Simulation summary

## Ac2O2Te (space group P-3m1)
DFT-r2SCAN results
ε∞ (r2SCAN): 5.27

## RbF·H₂O (space group C2/m, no. 12)
DFT-r2SCAN results
bulk modulus K: 24 GPa

## Bi₂RhIrSe₂ (space group P2₁, no. 4)
DFT-HSE06 results
computed bandgap energy: 0.72 eV

## PbMg8Si7F48 (space group R-3), temperature: 1200
PET-MAD corrected by r²SCAN, by heating in classical dynamics results
temperature of the first symmetry change of the time-averaged structure in molecular dynamics with a DFT-corrected potential: 938 K

## Ge₂S₃ (space group R3̄, no. 148)
optB86b-vdW results
formation enthalpy: -0.30 eV/atom

## MoSi2-type TaNi₂
DFT-r2SCAN results
magnetic moment per atom: 0.00 μ_B/atom

## B2 CuBe
DFT-r2SCAN results
bulk modulus K: 156 GPa

## Li3Mg2Be2Al3S10 (space group I-42d)
GW (G0W0@r²SCAN) results
computed bandgap energy: 5.36 eV